Calculated properties

With r2SCAN+rVV10, we obtain for Al2SiTe in I-42d (at 600 kelvin) an upper cut-off frequency enclosing 50% of the integrated spectral thermal conductivity κ(ω) of 45 1/cm and an upper cut-off frequency enclosing 90% of the integrated spectral thermal conductivity κ(ω) of 94 1/cm.

With r2SCAN+U, we obtain for yttrium bismuth nickel oxide (YBiNi2O6) in R3 (at 600 kelvin) an upper cut-off frequency enclosing 50% of the integrated spectral thermal conductivity κ(ω) of 56 1/cm and an upper cut-off frequency enclosing 90% of the integrated spectral thermal conductivity κ(ω) of 114 1/cm.

Calculations on cobalt gold fluoride (CoAuF6) in P-1 (at 300 kelvin) with r2SCAN+U+rVV10 yield an upper cut-off frequency enclosing 50% of the integrated spectral thermal conductivity κ(ω) of 43 1/cm and an upper cut-off frequency enclosing 90% of the integrated spectral thermal conductivity κ(ω) of 160 1/cm.

With r2SCAN+U, we obtain for nickel manganese titanium oxide (NiMnTi2O6) in R3 (at 600 kelvin) an upper cut-off frequency enclosing 50% of the integrated spectral thermal conductivity κ(ω) of 77 1/cm and an upper cut-off frequency enclosing 90% of the integrated spectral thermal conductivity κ(ω) of 217 1/cm.